Calculated properties

PET-OMAD-S (machine-learned potential) gives Li6InAuS4 [R-3] a lowest zone-center optical phonon frequency (negative if imaginary) of -46.89 1/cm.
PBEsol predicts that cristobalite-type boron phosphate [I-4] has a calculated VBM–CBM gap of 7.33 eV.
r²SCAN gives WMo2N3 [Cmc21] (+1.5% biaxial strain in the (001) plane, other dimensions held) a mean nearest-neighbour (NN) spacing of 2.181 Å, a min. Mo–1NN distance of 2.188 Å and a first-shell Mo bond distance (max.) of 2.224 Å.
PBE predicts that GeSiO4 [P21/c] (-2.4% biaxial strain in the (010) plane) has a directional harmonic mean hole mass ⟨1/mh*⟩⁻¹ of 1.462 m_0, an elastic strain energy of 14.97 meV per atom and a direction-averaged in-plane stress σip (positive for tension) of -11.29 GPa.